DFT results

r2SCAN+rVV10 predicts that the etch step (*O)2Si(OH)2 + H2O(g) + NH3(g) → (*O)Si(OH)3 + *OH + NH3(g) (H2O breaking the Si-O back bond, with NH3 as the proton's relay; once the site has reacted with 1 H2O) on OH-functionalized amorphous SiO2 at 4.1 OH/nm² (at the Si that starts bonded to O at 1.61, O at 1.63, O at 1.63 and O at 1.63 Å, whose 1.63 Å bond breaks, 1.45 nm² cell) (remark: one patch of a glass that a learned potential made; one site of one small amorphous model; the surface is metastable, as it has a lower form) has an energy of the highest occupied state of the initial slab, referenced to vacuum of -8.05 eV, a LUMO level of the slab before the etch step (E_vac = 0) of -1.76 eV, a highest occupied energy level of the slab relative to vacuum after the reaction step and removal of any gaseous product of -8.12 eV and a vacuum-aligned lowest unoccupied level of the product slab, free of gaseous products of -1.75 eV.
r2SCAN+rVV10 predicts that the etch step (*Si)SiF3 + HF(g) + NH3(g) → *SiH + NH3(g) + SiF4(g) (HF breaking the last Si-Si back bond, with NH3 as the proton's relay; once the site has reacted with 2 HF) on H-terminated Si(110) (one H per surface Si atom) (1.25 nm² cell) (remark: its k-points omit Γ, so the gap may be too wide; may include the relief of strain in an etched pit) has a highest occupied energy level of the slab relative to vacuum after the reaction step and removal of any gaseous product of -5.35 eV and a vacuum-aligned lowest unoccupied level of the product slab, free of gaseous products of -3.23 eV.